DFT results

## clean (10$\bar{1}$0) surface of β-Si$_{3}$N$_{4}$, Cl atom (bonded to B, and to Si of the surface; one of 2 alike) of intact adsorbed BCl3, surface coverage 0.76 nm⁻²
r2SCAN+rVV10 results
remark: at best metastable, as a reacted form is lower; a bond of the surface opens
chlorine–boron bond length: 2.03 Å
distance from adsorbate Cl to the bonded surface Si atom: 2.20 Å
z coordinate relative to the highest non-hydrogen atom of the slab without adsorbate: 2.5 Å